[r2SCAN + T-matrix and Boltzmann transport] zinc-blende GaP (space group F-43m), In on Ga's site, neutral (remark: this method missed its lab check): threshold defect concentration (lowering the lattice thermal conductivity at 300 K by 10%) = 4.4e+18 cm⁻³, threshold defect concentration (lowering the lattice thermal conductivity at 300 K by 50%) = 9.6e+19 cm⁻³